{"compound": "a shorted capacitor of polar (Pca21) ZrO2 (001) between W(110) electrodes", "system": "8 cation planes thick, bcc W strained to fit the film, abrupt single-domain model, polarization counted from cubic fluorite, with 1/2 N added for each outermost cation at its top interface, polarized away from the top interface, at the interface that the polarization points away from", "method": "r2SCAN+rVV10", "remark": "not checked against measurements", "N_contacts/A for N(film)–W(electrode) [per nm²]": 11.3, "closest N(film)···W(electrode) contact [Å]": 1.99, "avg. contact length, film N to electrode W [Å]": 2.08, "N_contacts/A for O(film)–W(electrode) [per nm²]": 18.8, "closest O(film)···W(electrode) contact [Å]": 2.04, "avg. contact length, film O to electrode W [Å]": 2.17}